{"formula": "orthorhombic CrO3", "sg": "Ama2", "xc": "r²SCAN+rVV10", "isochoric specific heat at 298 K [J/(g K)]": 0.696}
{"formula": "rhombohedral VMg2SbO6", "sg": "R3", "xc": "DFT-r2SCAN", "isochoric specific heat at 298 K [J/(g K)]": 0.579}
{"formula": "trigonal Al3Sr3Ge2SbO14", "sg": "P321", "xc": "DFT-r2SCAN", "isochoric specific heat at 298 K [J/(g K)]": 0.496}
{"formula": "tetragonal GaCuSr2O3S", "sg": "P4/nmm", "xc": "DFT-r2SCAN", "isochoric specific heat at 298 K [J/(g K)]": 0.444}
{"formula": "monoclinic PdSeO3", "sg": "P2_1/m", "xc": "r²SCAN+rVV10", "isochoric specific heat at 298 K [J/(g K)]": 0.400}
{"formula": "trigonal Nb3ICl7", "sg": "P3m1", "xc": "r²SCAN+rVV10", "isochoric specific heat at 298 K [J/(g K)]": 0.384}
{"formula": "orthorhombic Nb2Cd2O7", "sg": "Ima2", "xc": "DFT-r2SCAN", "isochoric specific heat at 298 K [J/(g K)]": 0.420}
{"formula": "triclinic WCuO4", "sg": "P-1", "xc": "DFT-r2SCAN", "isochoric specific heat at 298 K [J/(g K)]": 0.356}
{"formula": "trigonal La2O2CN2", "sg": "P-3m1", "xc": "DFT-r2SCAN", "isochoric specific heat at 298 K [J/(g K)]": 0.379}
{"formula": "monoclinic Ga2NiGeO6", "sg": "C2/c", "xc": "r²SCAN+U", "isochoric specific heat at 298 K [J/(g K)]": 0.492}
{"formula": "TcH3C2O2Cl2", "sg": "P-1", "xc": "r²SCAN+rVV10", "isochoric specific heat at 298 K [J/(g K)]": 0.609}
{"formula": "half-Heusler NiYSb", "xc": "DFT-r2SCAN", "isochoric specific heat at 298 K [J/(g K)]": 0.265}
{"formula": "orthorhombic SnAg2GeS4", "sg": "Pmn2_1", "xc": "DFT-r2SCAN", "isochoric specific heat at 298 K [J/(g K)]": 0.346}
{"formula": "monoclinic Al2Ag5F12", "sg": "C2/m", "xc": "DFT-r2SCAN", "isochoric specific heat at 298 K [J/(g K)]": 0.493}
{"formula": "orthorhombic TmNaGeO4", "sg": "Pnma", "xc": "DFT-r2SCAN", "isochoric specific heat at 298 K [J/(g K)]": 0.410}
{"formula": "trigonal RhNa3Cl6", "sg": "P-31c", "xc": "DFT-r2SCAN", "isochoric specific heat at 298 K [J/(g K)]": 0.606}
{"formula": "Ag2HgSiS4", "sg": "I-42m", "xc": "DFT-r2SCAN", "isochoric specific heat at 298 K [J/(g K)]": 0.313}
{"formula": "vanthoffite (Na6MgS4O16)", "xc": "DFT-r2SCAN", "isochoric specific heat at 298 K [J/(g K)]": 0.847}
{"formula": "trigonal Ba3Se2S", "sg": "P-3m1", "xc": "r²SCAN+rVV10", "isochoric specific heat at 298 K [J/(g K)]": 0.242}
{"formula": "monoclinic Zn2Ag2TeO6", "sg": "C2/m", "xc": "DFT-r2SCAN", "isochoric specific heat at 298 K [J/(g K)]": 0.382}
{"formula": "monoclinic Ba6Te3SeS2", "sg": "C2/m", "xc": "r²SCAN+rVV10", "isochoric specific heat at 298 K [J/(g K)]": 0.217}
{"formula": "monoclinic KGeH", "sg": "P2_1/m", "xc": "r²SCAN+rVV10", "isochoric specific heat at 298 K [J/(g K)]": 0.491}
{"formula": "Mg3Nb6O11", "sg": "P-3m1", "xc": "DFT-r2SCAN", "isochoric specific heat at 298 K [J/(g K)]": 0.470}
{"formula": "Y2AgF7", "sg": "R-3m", "xc": "DFT-r2SCAN", "isochoric specific heat at 298 K [J/(g K)]": 0.524}